Computed values

CdGa2HfO6 (space group P-3m1), (10-10) surface, 11.9 Å film
functional: DFT (LDA)
electron affinity: 4.71 eV

Hf<sub>4</sub>Ru<sub>3</sub>Ir (space group #139), (100) surface, 6.8 Å thin film
functional: PET-OMAD-S (machine-learned potential)
surface energy: 2.18 J/m²

Y<sub>8</sub>Al (space group #139), (101) surface, 8.7 Å thin film
functional: DFT-HSE06
calculated band gap: 0.00 eV

Ta<sub>2</sub>NbAsP<sub>2</sub> (space group #38), (010) surface, 19.9 Å thin film
functional: vdW-DF3-opt1
density of states within about 0.2 eV of the Fermi level: 0.309 states/eV per atom

BaSrB<sub>2</sub>F<sub>10</sub> (space group #44)
functional: DFT-HSE06
volume: 13.4 Å³ per atom

HfMoSn<sub>3</sub>Se<sub>10</sub> (space group #8), isolated sheet, 1 ML
functional: rev-vdW-DF2
cleavage energy: 0.35 J/m²

ordered Ta<sub>0.875</sub>Nb<sub>0.125</sub> (space group #139), (100) surface, 11.6 Å thin film
functional: DFT-r2SCAN
density of states within about 0.2 eV of the Fermi level: 1.287 states/eV per atom

K2LiSb (space group Cmcm), Co substituting for Li, 1 in 8
functional: DFT-r2SCAN
substitution energy: 1.55 eV

La4AlIn3Se8 (space group Cm)
functional: DFT-PBEsol
volume: 25.2 Å³ per atom

TiNbAl (space group #194)
functional: DFT-r2SCAN
volume: 16.7 Å³ per atom

Ag<sub>2</sub>HgSiS<sub>4</sub> (space group #121), Ga dopant on a Hg site (GaHg), sublattice concentration 1/4
functional: HSEsol
remark: doubtful
net spin moment of the cell: 0.500 μB
largest spin moment on one atom: 0.134 μB

YbCu<sub>2</sub>Si<sub>2</sub>, (100) thin film, thickness ≈ 8 Å, Ag substituted for the outermost Cu
functional: DFT-HSE06
calculated band gap: 0.00 eV